Computed values

* RbNaSr3Ir8Si8 (I4mm): r2SCAN+rVV10 magnetic moment per atom 0.00 μ_B/atom
* W3ReGa (P4/nmm): r2SCAN meta-GGA magnetic moment per atom 0.00 μ_B/atom
* Sr6CuFe2WO14 (C2): r2SCAN+U (remark: the magnetic order is undecided) magnetic moment per atom 0.29 μ_B/atom
* ZnPt2Ru3O12 (Cmm2): r2SCAN meta-GGA (remark: the magnetic order is undecided) magnetic moment per atom 0.11 μ_B/atom
* Sr16YHf7O32 (Pm): PBE0 (remark: the magnetic order is undecided) magnetic moment per atom 0.02 μ_B/atom
* K2ZnZrSe3S (Pm): r2SCAN+rVV10 magnetic moment per atom 0.00 μ_B/atom
* Mn7Ni8Al5 (I4/mmm): r2SCAN meta-GGA magnetic moment per atom 0.84 μ_B/atom
* CsAgHfSe3 (Cmcm): r2SCAN+rVV10 magnetic moment per atom 0.00 μ_B/atom